DFT results

| Crystal | Space group | Functional | Remark | Calculated electronic band gap [eV] |
|---|---|---|---|---|
| tetragonal PaLuO₄ | P4/mmm, tetragonal | hybrid DFT (HSE06) | - | 3.98 |
| tetragonal Tm₃As₂S₃ | I4/mmm, tetragonal | r2SCAN+rVV10 | 4f levels left out | 0.00 |
| trigonal WMgSiO₆ | P312, trigonal | DD-r2SCANH with spin-orbit coupling | - | 4.30 |
| zinc-blende SnC | - | hybrid DFT (HSE06) | - | 1.64 |